{"compound": "amorphous Al2O3 surface at a coverage of 7.2 OH per nm²", "system": "surface Al atom (bonded to 5 O, and to O of the adsorbate; 1.8 Å below the adsorbate-free surface's top heavy atom) beside intact adsorbed Ti(OMe)4, coverage 0.90 × 10¹⁴ cm⁻²", "method": "PBEsol ΔSCF on r2SCAN+rVV10 geometries", "remark": "its lab check passed, but had no case like this; one small patch, and a learned potential made the glass; the surface is metastable, as it has a lower form; its calibration, in a metal, may not carry over", "binding energy Eb of the aluminum 2p3/2 level with respect to the vacuum level of the surface without adsorbates (calibrated to one measured line) [eV]": 79.65}